Simulation summary

orthorhombic CaAg2 [Imma] (-1% isotropic strain within the (001) plane) was studied in r²SCAN, where its strain energy equals 0.992 meV per atom and its average in-plane stress (σ_xx + σ_yy)/2 (tensile > 0) equals -0.628 GPa.

Li4IrO4 [I4/m] was studied in HSE (remark: not the ground state; doubtful), where its hole effective mass (harmonic mean over directions) equals 0.869 m0.

Within GGA-PBEsol, Ti3WCu2 [P4/mmm] is found to have a c33 of 173.9 GPa, a c44 of 72.21 GPa, a ν (Hill average) of 0.354, a speed of sound (longitudinal, polycrystalline) of 5.094 km s⁻¹, a transverse acoustic velocity v_T in polycrystalline form of 2.418 km s⁻¹ and a Debye temperature from elastic constants of 331.3 K.

monoclinic Ta4ReTe10 [Cm] was studied in r²SCAN+rVV10, where its unit-cell edge length a equals 20.24 Å, its b-axis lattice constant equals 3.654 Å, its lattice parameter c equals 10.95 Å, its crystal density equals 9.023 g/cc, its average distance from each atom to its closest neighbor equals 2.751 Å and its cell angle beta (conventional cell) equals 96.59 deg.

cubic Sc3Te4 [I-43d] (constrained to the Np3Te4 lattice) was studied in GGA-PBEsol, where its average distance from each atom to its closest neighbor equals 2.947 Å and its average of the 8 shortest interatomic distances from the Sc site equals 3.174 Å.

InB3N4 [Cm] was studied in PET-OMat-S (machine-learned potential), where its V/N equals 8.8 Å³/atom.

Within HSE, tetragonal La2MnIr3As4 [P-4m2] is found to have a density of states within about 0.2 eV of the Fermi energy of 0.306 states/eV per atom, a spin polarization P close to the Fermi level of 2.93 % and a highest spin magnetic moment among all atomic sites of 4.182 μB.

CuCrCl3Br [P1] was studied in r²SCAN (remark: not the ground state), where its hole effective mass (harmonic mean over directions) equals 2.933 m0 and its highest spin magnetic moment among all atomic sites equals 2.814 μB.

hexagonal CsVCl3 [P6_3/mmc] (under biaxial strain of +1.5% in the (0001) plane, other dimensions fixed) was studied in PBEsol+U (remark: doubtful), where its total magnetic moment per atom equals 0.60 μB/atom.

4Hb-TaS2 [P6_3/mmc] (uniaxial strain ∥ [1-100]: +3%) was studied in HSE12, where its calculated band gap equals 0.00 eV.

hexagonal Ir2BC [P-6m2] was studied in EV93, where its density of states within about 0.4 eV of the Fermi energy equals 0.443 states/eV per atom.

monoclinic BaSi4O9 [C2] was studied in HISS, where its calculated band gap equals 7.11 eV.

Within DFT-LDA, trigonal ZrSnPtSe6 [P3m1] is found to have a V/N of 22.5 Å³/atom.

AuSn [P21/m] was studied in HSE, where its calculated band gap equals 0.00 eV. As measured, AuSn (B8_1, P63/mmc) has a band gap of 0 eV (a metal, no gap).

Within HSE, tetragonal ScPdLiAl [I-4m2] is found to have a wavenumber of the lowest-lying optical phonon at the Brillouin zone centre (negative if imaginary) of 147.1 cm-1.

monoclinic Ba2Si3O8 [P2_1] (-1.5% isotropic strain within the (001) plane) was studied in TASK, where its electron band mass equals 0.50 m0.